DFT results

| crystal | space group | case | theory | result | observed |
|---|---|---|---|---|---|
| KMgAs | P4/nmm | - | DFT-r2SCAN | calculated density 2.87 g/cm^3; energy above the lowest-energy combination of other phases -123 meV atom⁻¹; E_coh 2.66 eV per atom | - |
| Ga3Ir4As3Se6 | R3 | no spin | r2SCAN+rVV10 | calculated density 8.77 g/cm^3; E_coh 4.52 eV per atom | - |
| BaTh5P4 | P-3m1 | - | DFT-PBEsol | calculated density 8.28 g/cm^3; energy above the lowest-energy combination of other phases 132 meV atom⁻¹; density of states at the Fermi energy 0.81 per eV per atom | - |
| Li3SnGe2 | Cmcm | - | r2SCAN+rVV10 | calculated density 4.25 g/cm^3; energy above the lowest-energy combination of other phases 73 meV atom⁻¹; E_coh 2.98 eV per atom; density of states at the Fermi energy 0.22 per eV per atom | - |
| LaCu2O4 | Pmmm | - | r2SCAN+U | calculated density 5.84 g/cm^3; energy above the lowest-energy combination of other phases 48 meV atom⁻¹ | - |
| Hf2TiRhIr2BiSb2 | I-4m2 | - | DFT-r2SCAN | calculated density 12.03 g/cm^3; energy above the lowest-energy combination of other phases 29 meV atom⁻¹; E_coh 5.82 eV per atom | - |
| Be7O6S | R3 | - | DFT-r2SCAN | calculated density 2.92 g/cm^3; energy above the lowest-energy combination of other phases 166 meV atom⁻¹; E_coh 5.89 eV per atom | - |
| chalcopyrite BeGeP2 | - | - | DFT-r2SCAN | calculated density 3.41 g/cm^3; energy above the lowest-energy combination of other phases -41 meV atom⁻¹; E_coh 3.95 eV per atom | - |
| RbPrSe4 | I4/mcm | - | r2SCAN+rVV10 | calculated density 5.11 g/cm^3; energy above the lowest-energy combination of other phases -9 meV atom⁻¹ | - |
| NiBe3 | I4/mmm | - | DFT-PBEsol | calculated density 4.30 g/cm^3; energy above the lowest-energy combination of other phases 11 meV atom⁻¹; density of states at the Fermi energy 0.25 per eV per atom | - |
| InS | R3m | - | DFT-r2SCAN | calculated density 4.92 g/cm^3; E_coh 3.28 eV per atom | InS (Pnnm): density 5.18 g/cm³ |
| CuPdBrCl3 | Pbam | - | r2SCAN+rVV10 | calculated density 4.25 g/cm^3; energy above the lowest-energy combination of other phases 36 meV atom⁻¹; E_coh 2.98 eV per atom | - |